DFT results

CaIrAlO6 [P-31c] was studied in SevenNet-0 (machine-learned potential), where its volume equals 12.4 Å^3/atom.

GaAs5Se6Te3 [P3m1] (ε_biax = +3% in the (0001) plane, all other strains zero) was studied in r²SCAN+D3(BJ), where its total energy per atom referenced to zero strain equals 17.09 meV atom⁻¹ and its avg. in-plane stress (+ = tension) equals 3.582 GPa.

Within rMS-RPBEl, Na2MnS2 [Ibam] (remark: not the ground state) is found to have a magnetic moment per atom of 1.00 μB per atom.

Within HSE06, Sr2TiBiSe6 [R-3] is found to have a density of states within about 0.2 eV of the Fermi energy of 0.486 states/eV per atom.

Within SevenNet-l3i5 (machine-learned potential), BaAg2Ga3 [P6/mmm] is found to have a G_VRH of 6.28 GPa, an E_VRH of 18.04 GPa, a C11 of 47.42 GPa, a C12 of 43.30 GPa, a C13 of 40.73 GPa and a C33 of 86.69 GPa.

Within SCAN, Mg2Ti4CN [P-3m1] is found to have a calculated band gap of 0.00 eV.

Hf4InC2Sb [P-6m2] was studied in r2SCAN, where its unit-cell edge length a equals 3.354 Å, its c-axis lattice parameter equals 14.29 Å, its crystal density equals 11.63 g/cm3, its avg. NN distance rNN equals 2.474 Å, its minimum distance from Sb to its nearest neighbors equals 2.986 Å and its longest Sb–X distance (X = first-shell neighbor) equals 3.354 Å.

Within HSE06, Ag10Au2In3Bi [Pmmm] is found to have a calculated band gap of 0.00 eV.